Computed values

BEEF-vdW on rescaled rev-vdW-DF2 geometries predicts that fluorine interstitial in the subsurface region of Mo(100) (1.3 F/nm², most stable site at depth ≤ 2.15 Å) (remark: the same calculation in rev-vdW-DF2 missed its lab check on pure metals) has an absorption energy (F taken from gaseous HF minus ½ H2, negative if exothermic) of 3.78 eV and an energy relative to F on the surface of 5.44 eV. PBEsol ΔSCF on r2SCAN+rVV10 geometries gives an F atom (bonded to C, and to Mg of the surface) of intact adsorbed hexafluoroacetylacetone (enol) on clean (100)-oriented MgO surface (adsorbed at an areal density of 0.71/nm²) (remark: not checked against measurements; at best metastable, as a reacted form is lower; a bond of the surface opens) a core-level F 1s binding-energy shift (relative to F bonded to C in gaseous Hhfac, 1.32 Å from its heavy neighbour) of -1.58 eV. PBE0-D3(BJ)/SMD//B3LYP-D4 gives the aqueous cleavage of the Si-O bond of Si(GeH3)3-OH (a cluster model of SiGe) by water (3 further explicit waters, in pure water, associative path) (remark: this method missed its lab check) a Gibbs energy of the reactant complex relative to the separated reactants (25 °C) of 8.5 kJ/mol, a Gibbs energy of the intermediate relative to the separated reactants (adduct, 25 °C) of 79.2 kJ/mol and a Gibbs energy of the product complex relative to the separated reactants (25 °C) of 6.5 kJ/mol. DD-r2SCAN gives Al on Ge's site next to interstitial H in α-quartz GeO2 in P3121 (in its lowest form at each charge) (remark: not checked against measurements) a relaxation volume (charge 0) of 5.2 Å³, a slope of the formation energy with tensile biaxial strain in the (001) plane (charge 0) of -20 meV/%, a slope of the formation energy with tensile strain under uniaxial stress along [100] (charge 0, minimum over orientations) of -24 meV/% and a slope of the formation energy with tensile strain under uniaxial stress along [100] (charge 0, maximum over orientations) of 12 meV/%. transition-state theory on rev-vdW-DF2//r2SCAN+rVV10 predicts that the ligand transfer F* + B(CH3)3 → CH3* + BF(CH3)2, which hands CH3 to a top Mg atom (originally bonded to 5 F) on (110)-oriented MgF₂ surface (simulation cell with a 1.58 nm² cross-section parallel to the surface) (remark: r2SCAN+rVV10 missed its lab check on barriers; a lower path may exist; the products lie above the transition state) has a log10 of the rate constant of crossing the barrier in s⁻¹ (from the adsorbed state, 150 °C) of -11.5, a log10 of the rate constant of crossing the barrier in s⁻¹ (from the adsorbed state, 250 °C) of -6.8 and a log10 of the rate constant of crossing the barrier in s⁻¹ (from the adsorbed state, 350 °C) of -3.6. r2SCAN-D4/SMD//B3LYP-D4 predicts that the aqueous Si(OH)₂F-OSiH₃ + H₃PO₄ reaction (Si–O cleavage, SiO₂ cluster model) (with 6 extra explicit water molecules and 1 M etchant, via an associative route) (remark: this method missed its lab check) has a Gibbs energy of the reactant complex relative to the separated reactants (25 °C) of 13.9 kJ/mol, a Gibbs energy of the first transition state relative to the separated reactants (Si-O forms, 25 °C) of 38.7 kJ/mol, a Gibbs energy of the first intermediate relative to the separated reactants (adduct, 25 °C) of 26.8 kJ/mol, a Gibbs energy of the second transition state relative to the separated reactants (H transfer, 25 °C) of 47.3 kJ/mol, a Gibbs energy of the second intermediate relative to the separated reactants (adduct, 25 °C) of 48.6 kJ/mol and a Gibbs energy of the third transition state relative to the separated reactants (Si-O breaks, 25 °C) of 55.9 kJ/mol. RPBE on r2SCAN geometries predicts that vacancy-assisted vanadium migration in Nb₄N₃ in I4/mmm (occupying the Nb lattice site, associated with a missing Nb atom) has a magnetic moment of V (at the transition state) of 0.34 μB. r²SCAN gives an In atom (bonded to 5 O; to 4 O without the defect; 3.21 Å from the defect) at an O vacancy (charge +2; the missing O was bonded to 3 In and 1 Zn; nearest metals Zn at 2.0 Å, In at 2.2 Å, In at 2.6 Å, Zn at 2.8 Å and In at 3.2 Å) in amorphous mixed oxide of indium, gallium and zinc in the atomic proportions 2:1:2 (remark: not checked against measurements; a learned potential made the glass; without the cell's charged background, about 0.2 eV higher per unit of positive charge; with the core hole its sign may differ) an initial-state In 1s binding-energy shift (relative to its element's mean in the defect-free film) of 0.09 eV and an initial-state In 1s binding-energy shift (relative to the same atom without the defect) of 0.07 eV. LAK on r2SCAN geometries gives an In atom (neighbours O at 2.08, 2.12, 2.14, 2.17 and 2.26 Å; nearest metal Zn at 2.92 Å; 2.4 Å from the defect) at an O vacancy (charge +2; the missing O was bonded to 4 In; nearest metals In at 2.1 Å, In at 2.4 Å, In at 2.4 Å, In at 2.7 Å and In at 3.6 Å) in amorphous In-Ga-Zn oxide (In:Ga:Zn = 10:1:1) (remark: such values missed their lab check, which had only other elements; a learned potential made the glass) a quadrupole coupling C_Q of ¹¹⁵In of -239 MHz and a field-gradient asymmetry η of 0.29. LAK with a full core hole on r2SCAN geometries predicts that an O atom (neighbours In at 2.15 Å (which has 6 O), In at 2.16 Å (5 O), In at 2.22 Å (6 O), Zn at 2.39 Å (5 O)) in amorphous In-Zn mixed oxide with a molar In-to-Zn ratio of 2:1 (quenched, defect-free, sample ID 5, 1 eV broadening applied, energy calibrant: measured ZnO peak) (remark: such values missed their lab check; a learned potential made the glass) has an onset of the O K-edge absorption (where the cross-section reaches 0.25 Mb) of 531.05 eV, a centroid of the O K-edge absorption (over 528 to 548 eV) of 538.08 eV, a peak energy of the O K-edge absorption (1st of 3 peaks) of 533.0 eV, a peak energy of the O K-edge absorption (2nd of 3 peaks) of 537.9 eV and a peak energy of the O K-edge absorption (3rd of 3 peaks) of 544.2 eV. r2SCAN+rVV10 gives γ-InSe (R3m) with Zn on 2% of the In sites (3.4×10²⁰ cm⁻³) (bulk layered crystal, periodic array of neutral dopants, site beside 3 Se and 1 In (in its layer's lower half, along z), at the undoped r2SCAN+rVV10 lattice, site symmetry 3m) (remark: not checked against measurements; another form is close in energy, and other methods may prefer it) a mean nearest-neighbor distance of Zn of 2.518 Å, a shortest nearest-neighbor distance of Zn of 2.477 Å, a longest nearest-neighbor distance of Zn of 2.643 Å, a displacement of Zn from the lattice site of 0.15 Å, a mean nearest-neighbor distance of the replaced atom in the undoped host of 2.680 Å and a mean linear lattice strain if the cell were freed of -0.233 %. rev-vdW-DF2//r2SCAN+rVV10 predicts that the removal of one surface atom as GeCl(g) on Ge(100)-(2×1) with each dimer capped by two Cl, one per atom, plus 0.8 adsorbed O per nm² (simulation cell with a 1.28 nm² cross-section parallel to the surface) (remark: not checked against measurements; a rebuilt layer, which a real surface needn't reach; an upper bound) has a removal energy (at the easiest site found, with any ligands taken from the surface) of 3.79 eV. harmonic transition-state theory on rev-vdW-DF2 predicts that the reaction AlH3(N(CH3)3)* → AlH2(N(CH3)3)* + H* on Al/Sc-terminated Al3Sc(111) precovered with 3.0 (Cp) per nm² (2.03 nm² of surface per periodic cell) (remark: this method missed its lab check on clean surfaces' barriers; the surface itself rearranges; may include a further rebuilding of the surface; no saddle, as the path falls straight to the products; may be too fast, as any rise to the separated fragments isn't counted) has a log10 of the forward rate constant in s⁻¹ (200 °C) of 11.4, a log10 of the forward rate constant in s⁻¹ (300 °C) of 11.5, a log10 of the forward rate constant in s⁻¹ (400 °C) of 11.6 and a log10 of the reaction probability per collision from the gas (300 °C, if the layer doesn't block it) of 0.0. RPBE on r2SCAN geometries predicts that vacancy-assisted Sb migration in Al₃Ru₂ in I4/mmm (starting from an Sb_Ru–V_Ru pair, whose minimum-energy arrangement puts Sb on the Al sublattice) (remark: not checked against measurements; an upper bound; activation energies built on it missed their lab check) has a migration barrier (within the (001) plane) of 3.58 eV and a top of the highest hop in which the guest moves (above the lowest guest-vacancy pair) of 2.55 eV. HSE06 predicts that Te on O's site in monoclinic HfO2 in P21/c (charge -1, spin 1/2, on the O site with 3 Hf at a mean 2.08 Å, about C1 symmetry, nucleus: Te with 4 Hf at 2.58 to 2.91 Å and 4 O at 2.68 to 2.95 Å, part of the defect, 2.58 Å from the atom with the most spin) has a net spin on the atom (in its Voronoi cell) of 0.010 electrons, a net s spin on the atom (in its PAW sphere) of -0.001 electrons, a net p spin on the atom (in its PAW sphere) of -0.007 electrons and a net d spin on the atom (in its PAW sphere) of 0.008 electrons. HSE06 ΔSCF on r2SCAN geometries predicts that an O atom (neighbours Ga at 1.84 Å (which has 4 O), In at 2.11 Å (6 O), In at 2.14 Å (5 O); 2.73 Å from the defect) at an O vacancy (charge 0; the missing O was bonded to 1 In and 2 Ga; nearest metals In at 1.7 Å, Ga at 1.8 Å, Ga at 2.6 Å, Ga at 3.1 Å and In at 3.8 Å) in amorphous mixed oxide of indium, gallium and zinc in the atomic proportions 3:2:1 (remark: not checked against measurements; a learned potential made the glass) has a core-level O 1s binding-energy shift (relative to its element's mean in the defect-free film) of 0.03 eV. r2SCAN with HSE06 band edges gives Cl substituting for O in C-type lanthanum sesquioxide (Δμ_i = 0 for all elements, relative to the elemental phases) (remark: not converged with the cell's size; not checked against measurements) a formation energy with Fermi level in mid gap of 1.62 eV and a most stable charge with Fermi level in mid gap of 1 e. r²SCAN predicts that an O atom (bonded to 2 In and 1 Ga; to 3 In and 1 Ga without the defect; 2.51 Å from the defect) at interstitial H (charge -1; as a hydroxyl; nearest metals Ga at 2.4 Å, Ga at 2.5 Å, In at 2.6 Å, Ga at 2.7 Å and In at 2.9 Å) in amorphous In-Ga-Zn oxide (In:Ga:Zn = 2:3:1) (remark: not checked against measurements; a learned potential made the glass; it may ionize in a larger cell; metals trap two of the electrons, and in HSE06 such forms are almost never as stable as charge +1; without the cell's charged background, about 0.2 eV higher per unit of positive charge; with the core hole its sign may differ) has an initial-state O 1s binding-energy shift (relative to its element's mean in the defect-free film) of -0.25 eV and an initial-state O 1s binding-energy shift (relative to the same atom without the defect) of -0.18 eV. r2SCAN on HSE06 geometries predicts that Mo on Zr's site in monoclinic ZrO2 in P21/c (charge -1, spin 3/2, about C1 symmetry, nucleus: Zr with 7 O at 2.06 to 2.27 Å, 3.18 Å from the atom with the most spin) (remark: hardly checked against measurements for such a metal; the isotropic part is numerically unsure by about 3 MHz; the isotropic part lacks core polarization; in a test radical the isotropic part was over 25% off the all-electron value) has an isotropic ⁹¹Zr hyperfine coupling a of -3.77 MHz. HSE06 ΔSCF predicts that an N atom (bonded to 3 Si at 1.71 to 1.93 Å; 4.2 Å from the defect's centre; 4.1 Å into the amorphous Si4O5N2 from the other interface) at a Si dangling bond (backed by two N and one O) with added O (charge -1; 2.7 Å into the amorphous Si4O5N2 from the interface) in a stack of Si₄O₅N₂/Si(001) (remark: atoms' shifts narrowly missed their lab check; one small model of the interface) has a core-level N 1s binding-energy shift (relative to the same atom without the defect) of -1.63 eV. optB88-vdW//rev-vdW-DF2 predicts that the reaction CH2CH* → CH2C* + H* on Al/Ru-terminated RuAl(110) (remark: not checked against measurements) has a reaction energy (each species adsorbed separately) of -0.31 eV. r2SCAN+rVV10 gives wurtzite Al0.75Sc0.25N with Hf on 6.25% of the cation sites and compensating vacancies on 2.08% of the cation sites ((0001) film at -2% biaxial strain, one quasi-random Al32Sc12Hf3N48 cell, uniform polarization reversal through the layered hexagonal structure) a volume per cation site (at the transition state) of 20.55 Å³, a c/a ratio (at the transition state) of 1.438 and a calculated band gap (at the transition state) of 2.05 eV. r2SCAN-D4//ωB97X-D3(BJ) gives the reactant complex of the gas-phase reaction Ru(C2H5)Cp(CO)2 + Si(OH)(OSiH3)3 → Ru(C2H5)(OH)(CO)2 + Si(OSiH3)3(cyclo[CHCHCHCHCH]) (singlet; second reactant: a molecular model of a lone silanol; surface modeled: silica) (remark: not checked against measurements) an enthalpy at 298 K relative to the separated reactants of -33.7 kJ/mol. r2SCAN+rVV10 predicts that one N2 molecule in amorphous Ga2O3 (at one cell's bottleneck, in a ring of 6 Ga and 6 O atoms, centred 1.78 Å from the nearest atom of the undisturbed glass, closest contact N to O 2.30 Å, at the transition state) (remark: a learned potential made the glass; bonds of the glass change; for the intact gas, which may also react with the glass; one of the path's saddles is unconfirmed, so the barrier may be too low; a lower path may be missing) has a harmonic wavenumber of the guest with the glass held still (highest mode) of 2380 cm-1, a harmonic wavenumber of the guest with the glass held still (2nd highest mode) of 380 cm-1, a harmonic wavenumber of the guest with the glass held still (3rd highest mode) of 320 cm-1, a harmonic wavenumber of the guest with the glass held still (4th highest mode) of 240 cm-1 and a harmonic wavenumber of the guest with the glass held still (5th highest mode) of 190 cm-1. RPBE predicts that Co in P63/mmc (in shear on (11-22) along [11-2-3], other stresses relaxed) (remark: not checked against measurements; the functionals may not fail in the same way) has an engineering shear strain at the peak stress of 9.4 %. r²SCAN predicts that B-doped In₂O₃ (Ia-3, 6.25% of In sites substituted, 1.9×10²¹ cm⁻³) (r2SCAN cell dimensions of the dopant-free crystal, periodic neutral dopants on 6-coordinate sites with O ligands, local point group 1, spin-orbit effects excluded) (remark: not checked against measurements; another form is close in energy, and other methods may prefer it) has a band velocity relative to the undoped band's (corrected for the array's band folding, conduction band, at the level that one electron per dopant would reach) of 0.97, a spectral weight kept by the unfolded band (conduction band, at the level that one electron per dopant would reach) of 87 %, a share of the band on B (conduction band, at the level that one electron per dopant would reach) of 0.5 % and a share of the band on the replaced atom before doping (conduction band, at the level that one electron per dopant would reach) of 3.4 %. ωB97M-V//r2SCAN+rVV10 gives the reaction HfH* + F* + SiH4(g) → HfH2* + SiH3F(g) at a top Hf atom (originally bonded to 6 F) on (1̄11)-oriented HfF₄ surface (simulation cell with a 1.78 nm² cross-section parallel to the surface) (remark: not checked against measurements) a reaction energy of the ligand's uptake of 1.01 eV. HSE06 gives a Si vacancy near the interface of Si3N4 on Si(001) (3.8 Å into the Si from interface 1, at a site bonded to 4 Si) (remark: one site in one model) a net spin moment (charge state +1) of 1 μB, a shortest distance across the vacancy, Si-Si (charge state +1) of 2.78 Å and a largest Hirshfeld spin of one atom, on Si (charge state +1) of 0.44 μB. PBEsol at r2SCAN's lattice predicts that the O–Ga complex (Oᵢ–Ga_Al) in corundum (aluminum(III) oxide) (charge +1, C1 symmetry, local vibrational mode: the only one, mainly a stretch of O-O) (remark: its lab check passed, but had no case like this) has a harmonic wavenumber of 1111 cm-1. ωB97M-V//ωB97X-D3(BJ) predicts that the gas-phase dissociation PtF(acac)⁻ → Pt(acac)⁻ + F (acac: acetylacetonato) (remark: not checked against measurements) has a dissociation energy at 0 K of 5.21 eV. PBEsol gives w-ZnO:Cd with Cd at 25% of cation sites ((0001)-oriented film at 0% biaxial strain, single Zn₃₆Cd₁₂O₄₈ special quasirandom structure, monodomain) (remark: not checked against measurements; the gap is narrow, which makes responses unsure) a piezoelectric constant e33 of 1.36 C/m², a piezoelectric constant e31 of -0.65 C/m², a piezoelectric constant e15 of -0.51 C/m² and a piezoelectric constant e31,f of a clamped film of -1.44 C/m². r2SCAN molecular dynamics gives one impact of a neutral 50 eV Ar atom on monolayer of MoS2 (incident at 75° from the normal, on a line that passes 1.18 Å from S at the top and 0.63 Å from S at the top, slab at 0 K, depths below the host's highest atom, negative above it) (remark: one trajectory, not a mean) a depth of the projectile (at 122 fs) of -3.84 Å.